First-principles data

| compound | system | method | H-O Mayer bond order (longer reacting bond in the second reactant) |
|---|---|---|---|
| gas-phase reaction SiCl(CH3)3 + HOSiH2OSiH2OH → Si(CH3)3(OSiH2OSiH2OH) + HCl | second reactant: a molecular model of a pair of neighbouring silanols; surface modeled: silica | ωB97X-D3(BJ) | 0.93 |